We ran r2SCAN+rVV10 on monoclinic SiSb (C2/m) and found that its elastic constant (C11) is 33.4 GPa, its elastic constant (C12) is 25.8 GPa, its elastic constant (C13) is 13.0 GPa, its elastic constant (C22) is 112 GPa, its elastic constant (C23) is 11.6 GPa and its elastic constant (C33) is 85.8 GPa. When Y6Pd2O (P21/c) is calculated with r²SCAN, the nearest neighbours (Y–O) is 2.44 Å and the nearest neighbours (Y–Pd) is 2.82 Å. We ran r2SCAN+rVV10 on monoclinic Fr2H2Po (C2/c) and found that its hole mass (at 13° from [10−1]) is 2.0 m_e, its hole mass (along b) is 2.5 m_e and its hole mass (at 14° from [101]) is 2.6 m_e. We ran r²SCAN on monoclinic LaPuN2I (P21/m) and found that its nearest neighbours (Pu–N) is 2.15 Å, its nearest neighbours (La–N) is 2.38 Å and its nearest neighbours (Pu–I) is 3.44 Å. We ran r²SCAN on triclinic BiZnO3 (P-1) and found that its hole mass (at 18° from [1−10]) is 1.6 m_e, its hole mass (at 20° from [110]) is 2.2 m_e and its hole mass (at 8° from [10−1]) is 4.5 m_e. When cubic VCo10B3 (Fm-3m) is calculated with r²SCAN, the net moment is 0.77 μB per atom. We ran r2SCAN+rVV10 on NdBi3O4Br4 (Amm2) (remark: 4f levels left out) and found that its calculated least direct gap is 2.75 eV. We ran r2SCAN+rVV10 on Ba2SbS3 (Immm) and found that its width of hyperbolic range is 1.22 eV and its mean interband ε2 from 800 to 2500 nm is 4.7. We ran r²SCAN on TaMoIrPt (Pmmm) and found that its plasma frequency is 6.21 eV, its rms Fermi velocity is 7.30 ×10⁵ m/s, its resistivity times mean free path is 9.69 ×10⁻¹⁶ Ω m², its lowest plasma frequency is 6.00 eV, its highest plasma frequency is 6.38 eV and its resistivity times mean free path along best axis is 9.36 ×10⁻¹⁶ Ω m². We ran r²SCAN on ZrTi2Ni4Sb4 (I-42m) and found that its hole mass (in the ab plane) is 1.1 m_e and its hole mass (along c) is 1.5 m_e. We ran r2SCAN+U on KCoSbF6 (P3) and found that its mean electron mass is 16.00 electron masses. When hexagonal thallium cobalt trichloride (P63/mmc) is calculated with r2SCAN+U, the calculated least direct gap is 2.98 eV and the calculated band gap with spin-orbit coupling is 2.96 eV. We ran r²SCAN on clinopyroxene NaScGe2O6 and found that its electrons per atom (filled shells, O 2p) is 5.0 and its band centre from the valence band top (filled shells, O 2p) is -1.94 eV. When SrSnVF6 (P-31c) is calculated with r2SCAN+U, the electron mass (in the ab plane) is 1.5 m_e and the electron mass (along c) is 0.63 m_e. When trigonal Cs2CaCdI6 (P-3m1) is calculated with r2SCAN+rVV10, the volume is 42.9 Å³ per atom. We ran r²SCAN on Pt3Au (R-3m) and found that its colour CIELAB (L*) is 88, its colour CIELAB (a*) is 1, its colour CIELAB (b*) is 3 and its colour CIELAB (C*) is 4.